Q: What does r2SCAN with independent particles and G0W0's gap give for Ge2TeSe (R-3m) (gap: G0W0, wavelength: 1064, thickness: 500)?
A: The difference in optical absorption threshold between polarizations is 0.00 eV, the theoretical maximum solar cell efficiency for a film 500 nm thick is 10.4 % and the ion-clamped dielectric constant within the independent-particle approximation (IPA) is 19.45.

Task: estimate the r2SCAN with independent particles and HSE06's gap result for RbCuO (I4/mmm).
Answer: difference in optical absorption threshold between polarizations 0.73 eV

Q: What does r2SCAN+D4 with independent particles and HSE06's gap give for W2O3Cl6 (Cmm2)?
A: The difference in optical absorption threshold between polarizations is 0.85 eV.

Task: estimate the r2SCAN with independent particles and HSE06's gap result for SbIF2 (Amm2).
Answer: difference in optical absorption threshold between polarizations 1.65 eV

Task: estimate the r2SCAN with independent particles and HSE06's gap result for GeS2 (Cmc21) (gap: HSE06, wavelength: 589, thickness: 500).
Answer: difference in optical absorption threshold between polarizations 0.90 eV, optical absorption coefficient α at 589 nm 0.00 per μm, theoretical maximum solar cell efficiency for a film 500 nm thick 5.8 % and ion-clamped dielectric constant within the independent-particle approximation (IPA) 5.34

Task: estimate the an independent-particle absorption spectrum (r2SCAN, shifted to G0W0's gap) result for BaAlSnH (P3m1).
Answer: difference in optical absorption threshold between polarizations 0.00 eV, theoretical maximum solar cell efficiency for a film 500 nm thick 18.0 %, optical absorption coefficient α at 1064 nm 0.00 per μm, birefringence at 1064 nm 0.558, refractive index n (λ = 1064 nm) 3.74 and calculated offset of the absorption edge above Eg 0.51 eV

Q: What does r2SCAN+rVV10 with independent particles and G0W0's gap give for rhombohedral perovskite CsGeBr3 (gap: G0W0, wavelength: 1550, thickness: 500)?
A: The difference in optical absorption threshold between polarizations is 0.13 eV, the optical absorption coefficient α at 1550 nm is 0.00 per μm, the theoretical maximum solar cell efficiency for a film 500 nm thick is 16.6 % and the ion-clamped dielectric constant within the independent-particle approximation (IPA) is 4.64.

Task: estimate the r2SCAN with independent particles and G0W0's gap result for Na2(BF4)(BH4) (P1) (gap: G0W0, wavelength: 157, thickness: 500).
Answer: difference in optical absorption threshold between polarizations 0.54 eV, optical absorption coefficient α at 157 nm 0.00 per μm, ion-clamped dielectric constant within the independent-particle approximation (IPA) 1.87 and Vd 106.6

Q: What does r2SCAN with independent particles and HSE06's gap give for TiS2 (P-3m1) (gap: HSE06, wavelength: 589, thickness: 500)?
A: The difference in optical absorption threshold between polarizations is 0.94 eV, the optical absorption coefficient α at 589 nm is 14.04 per μm, the theoretical maximum solar cell efficiency for a film 500 nm thick is 20.2 % and the ion-clamped dielectric constant within the independent-particle approximation (IPA) is 6.76.

Q: What does r2SCAN with independent particles and HSE06's gap give for SiBr2 (Pnma)?
A: The difference in optical absorption threshold between polarizations is 2.09 eV.

Q: What does r2SCAN+rVV10 with independent particles and G0W0's gap give for HgGaBSe4 (Pc) (gap: G0W0, wavelength: 589, thickness: 500)?
A: The difference in optical absorption threshold between polarizations is 0.14 eV, the optical absorption coefficient α at 589 nm is 0.00 per μm, the theoretical maximum solar cell efficiency for a film 500 nm thick is 13.2 % and the ion-clamped dielectric constant within the independent-particle approximation (IPA) is 7.71.

Q: What does r2SCAN with independent particles and HSE06's gap give for LiPHF5 (P1) (gap: HSE06, wavelength: 157, thickness: 500)?
A: The difference in optical absorption threshold between polarizations is 0.38 eV, the optical absorption coefficient α at 157 nm is 0.00 per μm, the ion-clamped dielectric constant within the independent-particle approximation (IPA) is 1.92 and the Vd is 117.1.

Q: What does r2SCAN+rVV10 with independent particles and G0W0's gap give for TaNbTe2I2 (Cm) (gap: G0W0, wavelength: 1064, thickness: 500)?
A: The difference in optical absorption threshold between polarizations is 0.00 eV and the ion-clamped dielectric constant within the independent-particle approximation (IPA) is 13.19.

Task: estimate the r2SCAN with independent particles and HSE06's gap result for LiYSe2 (Cm) (gap: HSE06, wavelength: 589, thickness: 500).
Answer: difference in optical absorption threshold between polarizations 0.37 eV, optical absorption coefficient α at 589 nm 0.10 per μm, theoretical maximum solar cell efficiency for a film 500 nm thick 4.5 % and ion-clamped dielectric constant within the independent-particle approximation (IPA) 6.05

Task: estimate the r2SCAN with independent particles and G0W0's gap result for Na2AuAs (Cmcm) (gap: G0W0, wavelength: 589, thickness: 100).
Answer: difference in optical absorption threshold between polarizations 0.60 eV, optical absorption coefficient α at 589 nm 23.26 per μm, theoretical maximum solar cell efficiency for a film 100 nm thick 24.0 % and ion-clamped dielectric constant within the independent-particle approximation (IPA) 11.42

Task: estimate the r2SCAN with independent particles and G0W0's gap result for ScSBr (Pmmn) (gap: G0W0, wavelength: 589, thickness: 500).
Answer: difference in optical absorption threshold between polarizations 0.40 eV, optical absorption coefficient α at 589 nm 0.00 per μm, ion-clamped dielectric constant within the independent-particle approximation (IPA) 4.51 and Vd 17.7